Crystal & Space group & Functional & Result \\
\hline
V$_{5}$Mo$_{4}$Co & P4/mmm & r2SCAN meta-GGA & average net Bader charge per V atom 0.70 e; average net Bader charge per Mo atom -0.64 e; average net Bader charge per Co atom -0.93 e \\
Hf$_{3}$Re$_{2}$Zn & P4/mmm & r2SCAN meta-GGA & average net Bader charge per Hf atom 1.44 e; average net Bader charge per Re atom -1.69 e; average net Bader charge per Zn atom -0.94 e \\
CaTiSe3 & P63/mmc & r2SCAN+rVV10 & average net Bader charge per Ca atom 1.61 e; average net Bader charge per Ti atom 1.67 e; average net Bader charge per Se atom -1.09 e \\
LiMn$_{5}$Br$_{12}$ & C2/m & r2SCAN+U+rVV10 & average net Bader charge per Li atom 0.91 e; average net Bader charge per Mn atom 1.37 e; average net Bader charge per Br atom -0.64 e \\